Simulation summary

Calculations on AuCs$_2$Pd$_2$ [R$\bar{3}$m] with r2SCAN+rVV10 yield a Pd–Au nearest-neighbor distance of 2.70 angstrom and a Cs–Pd nearest-neighbor distance of 3.05 angstrom.
Calculations on Eu2GeO5 [C2/c] with r2SCAN yield a Ge–O nearest-neighbor distance of 1.74 angstrom and a Eu–O nearest-neighbor distance of 2.26 angstrom.
Calculations on CaF$_8$Li$_2$Pu [I$\bar{4}$] with r2SCAN yield a Li–F nearest-neighbor distance of 1.90 angstrom, a Pu–F nearest-neighbor distance of 2.25 angstrom and a Ca–F nearest-neighbor distance of 2.33 angstrom.
With r2SCAN, we obtain for HfVMo [Imma] a NN Mo–Mo separation of 2.60 angstrom, a V–Mo nearest-neighbor distance of 2.62 angstrom and a Hf–Mo nearest-neighbor distance of 3.06 angstrom.
Calculations on Ir$_3$Tm$_5$ [P6$_3$/mcm] with r2SCAN yield a Tm–Ir nearest-neighbor distance of 2.80 angstrom.
Calculations on Y5TeSe5 [C2/m] with r2SCAN+rVV10 yield an Y–Se nearest-neighbor distance of 2.81 angstrom and an Y–Te nearest-neighbor distance of 2.91 angstrom.
With r2SCAN+rVV10, we obtain for C15H11BF2N2 [C2/c] a C–H nearest-neighbor distance of 1.08 angstrom, a C–N nearest-neighbor distance of 1.34 angstrom, a B–F nearest-neighbor distance of 1.39 angstrom and a NN C–C separation of 1.39 angstrom.
With r2SCAN, we obtain for O$_4$SSr [P2$_1$/c] a S–O nearest-neighbor distance of 1.47 angstrom and a Sr–O nearest-neighbor distance of 2.56 angstrom.
Calculations on Mn2CrGe [F-43m] with r2SCAN yield a Cr–Ge nearest-neighbor distance of 2.67 angstrom and a NN Mn–Mn separation of 2.67 angstrom.
With r2SCAN, we obtain for Ba$_2$F$_2$NiTe$_2$ [P$\bar{4}$m2] a Ni–Te nearest-neighbor distance of 2.52 angstrom and a Ba–F nearest-neighbor distance of 2.67 angstrom.
With r2SCAN+rVV10, we obtain for PtCOCl2 [P42/m] a C–O nearest-neighbor distance of 1.14 angstrom, a Pt–C nearest-neighbor distance of 1.82 angstrom and a Pt–Cl nearest-neighbor distance of 2.27 angstrom.
Calculations on C$_{28}$H$_{22}$CuN$_8$O$_6$ [P$\bar{1}$] with r2SCAN+rVV10 yield an O–H nearest-neighbor distance of 0.98 angstrom, a N–H nearest-neighbor distance of 1.03 angstrom, a C–H nearest-neighbor distance of 1.08 angstrom, a C–O nearest-neighbor distance of 1.25 angstrom, a C–N nearest-neighbor distance of 1.33 angstrom and a NN C–C separation of 1.38 angstrom.
Calculations on NpTe$_8$Tl$_4$Y$_3$ [R$\bar{3}$m] with r2SCAN+rVV10 yield an Y–Te nearest-neighbor distance of 3.09 angstrom, a Np–Te nearest-neighbor distance of 3.14 angstrom and a Tl–Te nearest-neighbor distance of 3.40 angstrom.
Calculations on Ba$_2$O$_{24}$Ti$_{11}$ [P1] with r2SCAN yield a Ti–O nearest-neighbor distance of 1.81 angstrom and a Ba–O nearest-neighbor distance of 2.65 angstrom.
With r2SCAN, we obtain for Ge$_3$SnSr$_3$ [Cmcm] a NN Ge–Ge separation of 2.56 angstrom, a Sn–Ge nearest-neighbor distance of 2.98 angstrom and a Sr–Ge nearest-neighbor distance of 3.28 angstrom.
With r2SCAN, we obtain for PdZnAl [I4mm] a Pd–Al nearest-neighbor distance of 2.61 angstrom and a Pd–Zn nearest-neighbor distance of 2.66 angstrom.
Calculations on Al$_2$Te$_6$Zn$_3$ [R3] with r2SCAN+rVV10 yield a Zn–Te nearest-neighbor distance of 2.56 angstrom and an Al–Te nearest-neighbor distance of 2.63 angstrom.
Calculations on F$_7$Fr$_3$Pu [Cm] with r2SCAN+U yield a Pu–F nearest-neighbor distance of 2.20 angstrom and a Fr–F nearest-neighbor distance of 2.90 angstrom.
Calculations on Rb2Au2NpTe4 [C2/m] with r2SCAN+rVV10 yield an Au–Te nearest-neighbor distance of 2.69 angstrom, a Np–Te nearest-neighbor distance of 3.12 angstrom and a Rb–Te nearest-neighbor distance of 3.68 angstrom.
Calculations on Sb$_5$Y$_3$Zr [P6$_3$/mcm] with r2SCAN+rVV10 yield a Zr–Sb nearest-neighbor distance of 2.94 angstrom, a NN Sb–Sb separation of 3.10 angstrom and an Y–Sb nearest-neighbor distance of 3.16 angstrom.
Calculations on F$_4$RbSc [Cmcm] with r2SCAN yield a Sc–F nearest-neighbor distance of 1.97 angstrom and a Rb–F nearest-neighbor distance of 2.81 angstrom.
Calculations on B$_4$ReU [Cmmm] with r2SCAN yield a NN B–B separation of 1.74 angstrom, a Re–B nearest-neighbor distance of 2.29 angstrom and a U–B nearest-neighbor distance of 2.65 angstrom.
With r2SCAN, we obtain for Co3Zn22 [C2/m] a Co–Zn nearest-neighbor distance of 2.46 angstrom and a NN Zn–Zn separation of 2.52 angstrom.
With r2SCAN+rVV10, we obtain for C$_3$H$_{18}$ClLaNO$_{13}$P$_3$ [Cc] a H–O nearest-neighbor distance of 0.97 angstrom, a N–H nearest-neighbor distance of 1.04 angstrom, a H–C nearest-neighbor distance of 1.09 angstrom, a P–O nearest-neighbor distance of 1.50 angstrom, a H–Cl nearest-neighbor distance of 1.97 angstrom and a La–O nearest-neighbor distance of 2.45 angstrom.